Calculated properties

rVV10 run on SnTe (space group Pnma), -2% biaxial strain in the (100) plane finished: lowest ω_opt(Γ) (< 0 if imaginary) = 11.83 cm^-1